MgOsO4, (010) film, about 13 Å thick ({110} on the underlying tetragonal axes), with S for the outermost O
functional: HISS
computed bandgap: 0.0 eV

ScAs3S6 (space group P21/m), Cl substituting for S (site 2 of 6), 1 in 24
functional: r2SCAN+D3(BJ)-ATM
remark: doubtful: it includes the strain energy of another functional's geometry
substitution energy: 0.2 eV

Ti2CN (space group P3m1), substitutional Hf impurity at the Ti site (site 6 of 6), 1 in 24
functional: HSE
DOS near E_F (about ±0.4 eV): 0.241 states/eV per atom

V2Pt3S3Se7, sheet
functional: GGA-PBEsol
remark: doubtful: it relaxed to a cell whose proportions differ from the given one's by over 8%
computed E_LUMO − E_HOMO: 0.000 eV

Hf4AuZnN2 (space group P-6m2)
functional: GGA-PBEsol
DOS near E_F (about ±0.2 eV): 0.472 states/eV per atom
polycrystalline shear modulus in the Voigt-Reuss-Hill approximation: 81.49 GPa
polycrystalline Young's modulus (Hill): 210.7 GPa
elastic modulus C11: 294.9 GPa
elastic modulus C12: 104.2 GPa
elastic modulus C13: 110.5 GPa

Mg2YPd3 (space group P4/mmm), neutral interstitial O, 24-atom cell, from the pure elements
functional: MACE-MPA-0 (machine-learned potential)
formation energy E_f: -3.9 eV

MgY4AuZn2 (space group R-3m), neutral antisite Y on the Mg sublattice, 32-atom cell
functional: r²SCAN
DOS near E_F (about ±0.4 eV): 0.752 states/eV per atom

Sc2HfIn (space group P4/mmm), (110) surface, 9.2 Å film
functional: LDA
computed bandgap: 0.0 eV

Ti3Pd5 (space group P4/mmm), Cd substituting for Pd (next to 5 Pd and 5 Ti), 5% Cd
functional: r²SCAN
length of lattice vector a: 3.287 Å
length of lattice vector c: 11.48 Å
average of the 10 shortest interatomic distances from the doping site: 2.795 Å
relative change in volume per atom: 0.945 %

PtCoO2 (space group R-3m), W substituting for Pt, 1 in 7
functional: vdW-DF-cx
remark: doubtful: it includes the strain energy of another functional's geometry
substitution energy: 0.0 eV

Sc3AgIn2 (space group P4/mmm), neutral Ag vacancy, 24-atom cell
functional: GGA-PBEsol
DOS near E_F (about ±0.4 eV): 0.892 states/eV per atom

WMo2CrN4 (space group P3m1), substitutional C impurity at the N site (site 5 of 8), 4.17% C
functional: r2SCAN+SOC
remark: doubtful: the average over energy may be far from the value at the Fermi level itself, and can even change the other way
DOS near E_F (about ±0.4 eV): 0.444 states/eV per atom